Simulation summary

crystal  symmetry  case  theory  remark  result
Mo5Si3  I4/mcm  Si on Mo's site paired with one Mo vacancy  RPBE  the same calculation in r2SCAN missed its lab check on diffusion in compounds; a lower path may exist  migration barrier (in the basal plane) 3.80 eV; activation energy of diffusion, formation plus migration (in the basal plane, stoichiometric crystal at 300 °C) 6.60 eV; migration barrier counted from the lowest metastable state on its path (in the basal plane) 3.55 eV
gas-phase reaction AsH2(NEt2) → AsH2 + NEt2  -  -  ωB97M(2)//PBE0-D3(BJ)  not checked against measurements  bond dissociation enthalpy at 298 K 226.9 kJ/mol
free pair of neutral aluminum and xenon atoms  -  lowest-energy spin-unrestricted solution found  scalar-relativistic r²SCAN  -  expectation value of S² (3.25 Å apart) 0.76; expectation value of S² (3.5 Å apart) 0.76
a free-standing (111) film of 5 cation layers cut from monoclinic (P21/c) HfO2  -  with 3 HCl taken up on each face per 49 Å² cell  PBEsol on r²SCAN+rVV10 geometries  not checked against measurements; sensitive to the arrangement of H  magnitude of the difference between its faces' vacuum levels 0.03 eV
gaseous Rh(EtCp)(CO)⁺  -  doublet, cation of: carbonyl(ethylcyclopentadienyl)rhodium  ωB97X-D3(BJ)  -  shortest Rh-C distance (center to ligand) 1.962 Å; longest Rh-C distance (center to ligand) 2.248 Å; C-Rh-EtCp angle 129 degrees
the reaction cyclo[CH2CH2CH2CH2CH2]* → cyclo[CH2CH2CH2CH2CH]* + H* on Mo(321)  -  -  RPBE//rev-vdW-DF2  -  energy of the transition state relative to the gas-phase reactant 0.77 eV
Mo2SbS2  P21/m  r2SCAN structure, axes b < a < c  LAK + Boltzmann transport with a constant relaxation time  the same calculation in r2SCAN missed its lab check on Hall coefficients for a constant mean free path; so anisotropic that a polycrystal's value can lie far from the mean  ordinary weak-field Hall coefficient at 295 K (negative if electron-like) (averaged over directions) 2.18 ×10⁻¹⁰ m³/C
decomposition of surface-bound cyclo[CH(SiH₃)CHCHCHCH] to surface cyclopentadienyl and surface SiH₃ on CoSi(100) terminated by both Co and Si  -  -  harmonic transition-state theory on optB88-vdW//rev-vdW-DF2  the same calculation in rev-vdW-DF2 missed its lab check on barriers; it probably has a faster way to split  log10 of the forward rate constant in s⁻¹ (200 °C) 5.2; log10 of the forward rate constant in s⁻¹ (300 °C) 6.5; log10 of the forward rate constant in s⁻¹ (400 °C) 7.5; log10 of the backward rate constant in s⁻¹ (300 °C, per site at unit coverages) 4.6; log10 of the reaction probability per collision from the gas (300 °C) 0.0
NiSi  Pnma  MnP-type structure, axes b < a < c, in compression along [001], other stresses relaxed  r²SCAN  not well converged with the k-mesh, so an early peak may not be real  true compressive stress (at 0.8% compressive strain) 1.30 GPa; true compressive stress (at 2% compressive strain) 3.23 GPa; true compressive stress (at 4% compressive strain) 5.83 GPa; true compressive stress (at 6% compressive strain) 8.71 GPa; true compressive stress (at 8% compressive strain) 9.94 GPa; true compressive stress (at 9% compressive strain) 9.72 GPa
OH- and H-passivated Si(100)-(2×1) with one of each on every dimer and the OH groups lined up on a single side of the row  -  full inhibitor layer of (dimethylamino)trimethylsilane (bound by SiMe3(NMe2) + H* → SiC3H9* + C2H7N), supercell area 1.18 nm², surface density 3.4 molecules per nm²  r²SCAN+rVV10  -  diameter of the widest opening once the most weakly held molecule is removed 4.4 Å; fraction of the surface covered by the molecules' van der Waals spheres 0.88; diameter of the widest opening 1.7 Å; mean height of the molecules' top atoms above the surface 3.6 Å
beta-silicon nitride  P6₃/m  As on the N site, N(6h) site, +2 charge state, off-center As resembling an interstitial-vacancy pair  GGA-PBEsol  -  distance from As to Si (the nearest Si among the neighbors of As and of its starting site) 2.32 Å; stretching force constant between As and Si (the nearest Si among the neighbors of As and of its starting site) 10.9 eV/Å²; distance from As to Si (the 2nd nearest Si among the neighbors of As and of its starting site) 2.34 Å; stretching force constant between As and Si (the 2nd nearest Si among the neighbors of As and of its starting site) 9.1 eV/Å²; distance from As to N (the nearest N among the neighbors of As and of its starting site) 2.45 Å; stretching force constant between As and N (the nearest N among the neighbors of As and of its starting site) -0.9 eV/Å²
gas-phase dissociative ionization e⁻ + W(CO)5(CNMe) → W(CO)4(CNMe) + CO⁺ + 2 e⁻  -  CNMe: methyl isocyanide  B2GP-PLYP-D3(BJ)//ωB97X-D3(BJ)  not checked against measurements  thermochemical threshold energy at 0 K 16.06 eV
monoclinic gallium oxide  -  Ga-site vacancy, at the Ga site with 4 O neighbors (average distance 1.84 Å), spin moment 1 μB in the 0 charge state and 2 μB in the -1 charge state, with the 0 charge state in a metastable structure  HSE  one charge is never the lowest (negative U); may be a broken-symmetry spin state; other motions may carry the capture; the carrier changes its orbital on the way; such barriers missed their lab check, and real ones can be far lower  Marcus capture barrier (electron capture at charge 0) 0.63 eV
gas-phase reaction ZnHBr → ZnBr + H  -  -  a collision-limit estimate on r²SCAN-D4//PBE0-D3(BJ)  not checked against measurements  log10 of an upper bound on the high-pressure rate constant in s⁻¹ (200 °C) -19.1; log10 of an upper bound on the high-pressure rate constant in s⁻¹ (300 °C) -12.8; log10 of an upper bound on the high-pressure rate constant in s⁻¹ (400 °C) -8.5
unimolecular decomposition of AlOF₂(g) to AlF₂(g) and O(g)  -  -  CCSD(T)//ωB97X-D3(BJ)  not checked against measurements  bond dissociation energy at 0 K 4.55 eV
gas-phase reaction Rh(allyl)(C2H4)2 → Rh(C2H4)2 + allyl  -  -  PBE0-D3(BJ)  not checked against measurements  bond dissociation enthalpy at 298 K 249.0 kJ/mol; reaction entropy at 298 K and 1 bar 189 J/(mol K)
amorphous InGaZnO4 (cooled at 3 K/ps)  -  Ga atom (bonded to 4 O at 1.85 to 1.95 Å), defect-free, quenched sample 7  LAK on r²SCAN geometries  such values missed their lab check; a learned potential made the glass  quadrupole coupling C_Q of ⁷¹Ga -13.1 MHz
dissociative electron ionisation of an isolated HfCl₃Br molecule giving neutral HfCl₃, Br⁺ and 2 outgoing electrons  -  -  ωB97M-V//ωB97X-D3(BJ)  not checked against measurements  thermochemical threshold energy at 0 K 16.16 eV
BSG dielectric containing four boron atoms per 15 silicon atoms (represented by Si₃₀B₈O₇₂)  -  one H2 molecule, guest in the most stable position of one cell, its centre 3.07 Å from the nearest atom of the empty glass, nearest guest–host pair H–O at 2.75 Å  rev-vdW-DF2 on r²SCAN+rVV10 geometries  not checked against measurements; the glass is a bond-switching model  solution energy (from the free gas, negative if bound) -0.14 eV
fluorinated wurtzite ZnO(10-10), with 11.9 F per nm²  -  Cl atom (in ClMoO2; bonded to Mo) of reacted MoO2Cl2 (split into ClMoO2 (on F, O and Zn) and Cl (on Zn)), adsorbate coverage of 0.75 per nm²  HSE06 ΔSCF on r²SCAN+rVV10 geometries  not checked against measurements; the surface is metastable, as it has a lower form; other products may be lower  core-level Cl 2p3/2 binding-energy shift (relative to Cl bonded to Mo in gaseous MoO2Cl2) -0.57 eV
Mg-Si co-doped wurtzite AlN with 16.7% Mg and 16.7% Si on the cation sites  -  (0001) film, -2% biaxial strain, one Al₃₂Mg₈Si₈N₄₈ SQS, single-domain  GGA-PBEsol  not checked against measurements  elastic constant C11 381 GPa; elastic constant C12 156 GPa; elastic constant C13 107 GPa; elastic constant C33 373 GPa; elastic constant C44 94 GPa
the gas-phase reaction Si(OCH3)3(CH2CH2CH3) + C6H5OH → Si(OCH3)2(OC6H5)(CH2CH2CH3) + CH3OH  -  second reactant: a molecular model of a phenolic hydroxyl; surface modeled: an oxidised carbon mask, or a resist  PBE0-D3(BJ)//ωB97X-D3(BJ)  not checked against measurements  reaction enthalpy at 298 K -2.2 kJ/mol
the transition state of the gas-phase oxidative addition Ru(CH2CHCHCH2)(CO)2 + Si2H6 → Ru(CH2CHCHCH2)(SiH3)2(CO)2  -  singlet path  ωB97X-D3(BJ)  -  magnitude of the imaginary frequency 341 cm-1; total Hirshfeld charge on the first reactant's atoms 0.06 e
AlFI₂* dissociation to AlFI* + I* on the (110) face of the γ phase of TiAl, Al-terminated  -  -  optB88-vdW//rev-vdW-DF2  this method puts whole depositions too far uphill  reaction energy (each species adsorbed separately) 0.15 eV